Formula	Space group	Case	Functional	Density of states within about 0.4 eV of the Fermi level [states/eV per atom]
A15 Nb<sub>3</sub>Ge	-	niobium-site rhenium, 1 of 24 replaced	DFT-PBEsol	1.014
SrPt<sub>3</sub>Al<sub>2</sub>	P6/mmm	aluminum-site tin, 1 of 12 replaced	DFT-r2SCAN	0.281
Y3Ge2Si2	P-1	-	DFT-PBEsol	0.411
ScIr<sub>2</sub>Ga<sub>4</sub>	R-3m	gallium-site silicon (10-fold site), 1 of 16 replaced	rev-vdW-DF2	0.439